First-principles data

At the DFT (r2SCAN) level, Bi_Te in Ag2ZnSnS3Te (P1, #1) (1 in every 5 substituted) shows a net spin magnetic moment per cell of 1 μB and a highest spin magnetic moment among all atomic sites of 0.267 μB.

According to BLYP, P_O (next to 1 Mg and 2 Mo) in wolframite-type MgMoO4 (P2/c, #13) (dopant: P, 6.25%) has a net spin magnetic moment per cell of 1 μB and a highest spin magnetic moment among all atomic sites of 0.650 μB.

At the DFT (r2SCAN) level, B_C in Tl3CO3F (P6_3/m, #176) (1 in every 4 substituted) (remark: doubtful: the moment doesn't fit the electron count, so bands are partly filled on this k-mesh) shows a net spin magnetic moment per cell of 0.875 μB and a highest spin magnetic moment among all atomic sites of 0.177 μB.

At the DFT (r2SCAN) level, W_Na⁰ in KNaWO2F4 (P4/nmm, #129) (36-atom simulation cell) shows a net spin magnetic moment per cell of 3 μB and a highest spin magnetic moment among all atomic sites of 0.462 μB.

At the r2SCAN+D3(BJ) level, V_C⁰ in LiScC2O6 (R-3, #148) (30-atom simulation cell) shows a net spin magnetic moment per cell of 2 μB and a highest spin magnetic moment among all atomic sites of 0.652 μB.

According to mBEEF, V_Am⁰ in fluorite AmO2 (24-atom simulation cell) has a net spin magnetic moment per cell of 31 μB and a highest spin magnetic moment among all atomic sites of 5.088 μB.

At the GAM level, Pt_Ni (site 1 of 2) in MgNi2IrO6 (R3, #146) (1 in every 8 substituted) (remark: doubtful: the moment doesn't fit the electron count, so bands are partly filled on this k-mesh) shows a net spin magnetic moment per cell of 11.7 μB and a highest spin magnetic moment among all atomic sites of 1.165 μB.

According to hybrid DFT (HSE06), P_Al⁰ (site 1 of 2) in Ga2Al4P3Sb3 (P-4m2, #115) (24-atom simulation cell) (remark: doubtful) has a net spin magnetic moment per cell of 0.500 μB and a highest spin magnetic moment among all atomic sites of 0.070 μB.